Calculated properties

W2MoTe4Se2, two-dimensional (2D) nanosheet / WC (remark: doubtful: it includes the strain energy of another functional's geometry) / formation energy per atom: -0.29 eV per atom
body-centered cubic wolfram / PW91 / density of states within about 0.2 eV of the Fermi energy: 0.458 states/eV per atom / average v_F: 8.113 10⁵ m/s
PtP2SnSe6 (space group C2), sheet, 1 layer / r2SCAN / computed minimum direct band gap: 1.121 eV
ZnSe, (10-10) film, about 14 Å thick, with S for the outermost Se / PBE / ionisation energy: 5.82 eV
cadmium metastannate (space group C2/m) / PBEsol (remark: doubtful) / hole eff. mass (directional harmonic avg.): 3.503 m0
GaIn2B5N8 (space group Pm) / PBEsol / volume per atom: 9.2 Å3/atom
magnesium metagermanate (100) (space group C2/m), slab thickness = 10.7 Å / LDA / ionisation energy: 6.65 eV
willemite-II trisilicon tetranitride (space group I-43d), B_Si defect, substitution level 1/12 / LDA / computed widest band gap in the vicinity of the Fermi level: 3.540 eV / computed E_gap (HOMO-LUMO): 0.000 eV; vs experimental value: undoped Si3N4 (amorphous): band gap = 5.0 eV (approximate value)
chalcostibite copper antimony disulphide (100), slab thickness = 15.0 Å / r2SCAN / E_vac − E_CBM: 4.81 eV; vs experimental value: CuSbS2 (Pnma): electron affinity = 3.43 eV (XPS)
AlB2P2As (space group P3m1) / PBE / ε_s: 10.6
indium monobismuthide (001) (space group P4/nmm), slab thickness = 9.7 Å / PBE / γ_surf: 0.21 J m⁻²
CaCu2Si2 (space group I4/mmm), Ge substituting for Si, 25% Ge / PBEsol / density of states within about 0.4 eV of the Fermi energy: 0.321 states/eV per atom
Zn3CdS2Se2 (space group Pm) / PBEsol (remark: doubtful: it includes the strain energy of another functional's geometry) / formation energy per atom: -0.66 eV per atom
Pb2HfZrO6 (space group Imm2) / HSE06@PBE / computed band-gap energy: 3.68 eV
InGaScAlO6 (space group Cm) / PBEsol / θ_D^el: 527.7 K
Ir2PtNiSi4 (space group Pm), Ga_Si defect (site 4 of 4), 25% Ga-doped / LDA / density of states within about 0.4 eV of the Fermi energy: 0.322 states/eV per atom